DFT results

We ran r2SCAN on HSE06 geometries on the phosphorus-bismuth pair (P<sub>Ge</sub>–Bi<sub>Ge</sub>) in diamond-cubic Ge [Fd-3m, cubic] (at the measured lattice, charge +1, spin 1/2, about Cs symmetry, nucleus: Bi with 3 Ge at 2.70 Å and 1 P at 2.76 Å, part of the defect, 2.76 Å from the atom with the most spin) (remark: this charge is never the stable one; the isotropic part lacks core polarization) and found that its isotropic ²⁰⁹Bi hyperfine coupling a is 7214 MHz and its b for ²⁰⁹Bi (A∥ = a + 2b) is 91.8 MHz.